Computed values

r²SCAN predicts that S at a vacancy trap on the Mo sublattice of MoN (Pnma) (5 Mo and 4 N around the S atom, N of the host moved out of lattice position) has a S Bader charge of -0.87 e and a Bader atomic volume of sulfur of 15.1 Å³.
r²SCAN gives a vacant Zn site (Va_{Zn}) in zinc-blende ZnS (F4̄3m) (charge -2, atom: S with 3 Zn at 2.26 Å, 2.2 Å from the defect) a ground-state q_Bader(S) of -0.89 e and a Bader charge difference Δq of S (defective minus pristine crystal) of 0.05 e.
r²SCAN gives an added sulfur atom in amorphous Ti₄₂Si₈N₅₀ (one cell, ground-state site, nearby Ti at 2.37, 2.48, 2.53 and 2.57 Å) (remark: a most stable site has a host atom moved to another place, and a lower one may have been missed; a learned potential made the glass) a q_Bader(S) of -1.24 e, an approx. partial volume V_S of 9.4 Å³ and a maximum atomic displacement in the host (occurring for N) of 2.31 Å.
r²SCAN gives a S–Mg defect pair (S_{O}–Mg_{Hf}) in baddeleyite-type HfO₂ (charge +2, on the O site with 3 Hf at 2.04 to 2.14 Å, atom: S with 2 O at 1.57 to 1.62 Å, 1 Mg at 2.34 Å and 2 Hf at 2.64 to 3.31 Å, part of the defect) a ground-state q_Bader(S) of 1.16 e.
r²SCAN on r²SCAN+rVV10 geometries predicts that an S atom (bonded to 2 C, and to Ta of the surface) of intact adsorbed thiophene on clean (100) facet of the cubic polymorph of TaN (distorted structure) (areal coverage of 0.65 per square nanometer) (remark: the thin slab distorts; the surface is metastable, as it has a lower form) has a ground-state partial charge on S from Bader analysis of -0.15 e, a Bader charge on core-ionised S, counting the hole's positive charge of -0.17 e and an increase in the adsorbate's Bader electron population with the core hole (an overestimate of the charge transfer) of 0.71.
r²SCAN on r²SCAN+rVV10 geometries gives a surface S atom (bonded to Ge, and to Hf of the adsorbate; accepting an H bond from S; 0.1 Å below the adsorbate-free surface's top heavy atom) beside the adsorbed product of the step S-H* + Hf(NMe2)4 → S-Hf(NMe2)3* + HNMe2 on Ge(100)-(2×1) with every dimer capped by one SH and one H, the SH groups aligned on one side of the row (areal coverage of 0.78 per square nanometer) (remark: the product may have lower forms) a ground-state partial charge on S from Bader analysis of -0.99 e and a Bader charge on core-ionised S, counting the hole's positive charge of -0.61 e.
r²SCAN gives P on S's site next to Re on Mo's site in 2H-MoS2 (P63/mmc) (2H polytype, at the measured lattice, charge 0, atom: S with 1 Re at 2.38 Å and 2 Mo at 2.40 to 2.41 Å, 2.4 Å from the defect) a ground-state q_Bader(S) of -0.57 e and a Bader charge difference Δq of S (defective minus pristine crystal) of 0.05 e.
r²SCAN on r²SCAN+rVV10 geometries gives an S atom (in COS; bonded to C) of reacted COS (turned into C2H3OS (with CH3 from the slab, on Si)) on trimethylsilylated α-cristobalite SiO₂(101) (2.4 OSiMe3/nm², 2.4 OH/nm²) (areal coverage of 0.61 per square nanometer) (remark: one of several forms of this termination; other products may be lower) a ground-state partial charge on S from Bader analysis of 0.14 e, a Bader charge on core-ionised S, counting the hole's positive charge of 0.04 e and an increase in the adsorbate's Bader electron population with the core hole (an overestimate of the charge transfer) of 0.35.
r²SCAN gives S trapped at a vacancy of Ti in Ti2N (P42/mnm) (S next to 5 Ti and 4 N) a S Bader charge of -1.29 e and a Bader atomic volume of sulfur of 18.8 Å³.